Computed values

Compound; System; Method; Remark; Transition level above valence band of amorphous In2O3 (+2/+1) [eV]
O-deficient site (V_O) with added S close to the a-HfO2/a-In2O3 interface; a-In2O3 side of interface 1, d = 6.5 Å; HISS; "one site in one model; a metastable level in HSE06; the glass itself may hold the carrier; the same calculation in HSE06 missed its lab check"; 2.64